rVV10 gives Br6 Ge1 Mn2 (space group C2/m) a compression modulus of 23 GPa. MACE-MPA-0 (machine-learned potential) predicts that ordered Cu2Hf0.5Zr0.5Te3 (space group Cm) has a compression modulus of 31 GPa. DFT-PBEsol predicts that C1 Ga1 Nb1 Ti1 (space group P-6m2) has a compression modulus of 175 GPa. DFT-PBEsol predicts that Cd2 K2 S1 Se1 Te1 (space group Cm) has a compression modulus of 20 GPa. PET-MAD-S 1.6 (machine-learned potential) predicts that Hf2 In1 Rh2 (space group P4/mbm) has a compression modulus of 156 GPa. PET-OMat-S (machine-learned potential) predicts that Al3 Co1 Cu2 (space group P3m1) has a compression modulus of 117 GPa. PET-OMat-S (machine-learned potential) predicts that Sb3 Sc2 Te1 Y2 (space group Cmmm) has a compression modulus of 60 GPa. DFT-PBEsol gives YMn2B2 (space group I4/mmm) a compression modulus of 115 GPa. PET-OMat-S (machine-learned potential) gives Sc1 Zn3 Zr1 (space group Cmcm) a compression modulus of 88 GPa. DFT-PBEsol predicts that SrPtO3 (space group Cmcm) has a compression modulus of 160 GPa. hybrid DFT (HSE06) predicts that Al1 Rh1 Y4 (space group F-43m) has a compression modulus of 66 GPa. DFT-PBEsol predicts that Ac1 O6 Os1 Rb2 (space group Fm-3m) has a compression modulus of 110 GPa. DFT-PBEsol gives Br5 Cd1 Cl1 Rb1 Sb1 (space group P1) a compression modulus of 12 GPa. DFT-PBEsol gives In3 Ir2 Mg3 Rh1 (space group P-62m) a compression modulus of 117 GPa. DFT-PBEsol predicts that Bi3 Cs3 S3 Se1 Te2 (space group Cm) has a compression modulus of 34 GPa. SevenNet-l3i5 (machine-learned potential) gives Lu3 Ni1 Pb3 Pd2 (space group P-6) a compression modulus of 86 GPa. PET-OMat-S (machine-learned potential) gives ordered Li3AcAs1.5P0.5 (space group Cm) a compression modulus of 49 GPa. DFT-PBEsol gives LaGa2Si2 (space group P-3m1) a compression modulus of 75 GPa. DFT-PBEsol predicts that Cr4 Mo1 Sc1 (space group F-43m) has a compression modulus of 220 GPa. DFT-PBEsol predicts that Sc6Bi2SbSe3 (space group C2/m) has a compression modulus of 77 GPa. DFT-PBEsol predicts that ordered In0.2Ga0.8P0.2As0.8 (space group R3m) has a compression modulus of 67 GPa. SevenNet-l3i5 (machine-learned potential) gives Ag2CdSnS2Se2 (space group Fmm2) a compression modulus of 46 GPa. MACE-MPA-0 (machine-learned potential) predicts that Cu2SiSSe2 (space group Cmc21) has a compression modulus of 65 GPa. Stillinger-Weber (force field) predicts that Cd2Hg2STe3 (space group R3m) has a compression modulus of 47 GPa. DFT-PBEsol gives GaAlAsSb (space group Pmc21) a compression modulus of 61 GPa. EAM (force field) gives Ag7 Pd2 (space group P-62m) a compression modulus of 109 GPa. PET-OMat-S (machine-learned potential) predicts that ordered PbSnSe0.5TeS0.5 (space group Pm) has a compression modulus of 28 GPa. PET-MAD-S 1.6 (machine-learned potential) predicts that B2 Nb4 S1 Sn1 (space group P-6m2) has a compression modulus of 154 GPa. PET-OMat-S (machine-learned potential) predicts that Sc3 Si2 Zn4 (space group P-62m) has a compression modulus of 89 GPa. PET-OMat-S (machine-learned potential) gives In2 Ir1 (space group Fm-3m) a compression modulus of 101 GPa. DFT (LDA) predicts that half-Heusler TiNiGe (space group F-43m) has a compression modulus of 173 GPa. Stillinger-Weber (force field) predicts that ordered Cd0.75Hg0.25S (space group Amm2) has a compression modulus of 63 GPa.